At the r²SCAN+rVV10 level, ZrCuSiAs-type LaZnAsO (P4/nmm) shows a formation energy per atom of -2.1 eV per atom.
According to r²SCAN+U, ilmenite NiTiO3 (R-3) has a formation energy per atom of -2.5 eV per atom. Experiment gives it a formation enthalpy of -1202.4 kJ/mol, or -2.4924 eV/atom (298 K).